DFT (PBEsol) predicts that HfW3O8 (space group P1) (remark: doubtful: the cell and its end members may not have kept one structure) has an excess enthalpy over a mechanical mixture of P21/c HfO2 and P21/c WO2 of 72.48 meV atom⁻¹.